Simulation summary

With HSE, we obtain for tetragonal AgScSe₂ (silver scandium selenide) in I4₁/amd a calculated electronic band gap of 1.00 eV. Calculations on tetragonal CuAlGeSiAs₄ in I-4 with HSE yield a calculated electronic band gap of 0.32 eV. With r²SCAN, we obtain for orthorhombic Ba₂Zn₅O₇ (barium zinc oxide) in Pmn2₁ a calculated electronic band gap of 2.05 eV. Calculations on RbCu3O2 in C2/m with HSE yield a calculated electronic band gap of 2.35 eV. With r²SCAN, we obtain for cubic intermetallic PaMn₂ in Fd-3m a calculated electronic band gap of 0.00 eV. With HSE, we obtain for monoclinic Sr₃Ir₂O₈ (strontium iridium oxide) in P2₁/m a calculated electronic band gap of 2.23 eV. Calculations on rhombohedral MgInSbTe in R3m with G0W0 with spin-orbit coupling yield a calculated electronic band gap of 1.12 eV. With DD-r2SCANH, we obtain for rhombohedral Na₃NdCl₆ (sodium neodymium chloride) in R3 (remark: 4f levels left out) a calculated electronic band gap of 8.59 eV. With r2SCAN+U, we obtain for triclinic Na₅Mn₂AlF₁₂ (sodium manganese aluminum fluoride) in P-1 a calculated electronic band gap of 3.03 eV. With r2SCAN+U+rVV10, we obtain for WCl2F in Cmcm a calculated electronic band gap of 3.91 eV. With HSE, we obtain for monoclinic Bi₁₀Mo₃O₂₄ (bismuth molybdenum oxide) in C2 a calculated electronic band gap of 4.00 eV. With HSE, we obtain for monoclinic Pb₃AuSbS₅ in Cm a calculated electronic band gap of 0.98 eV.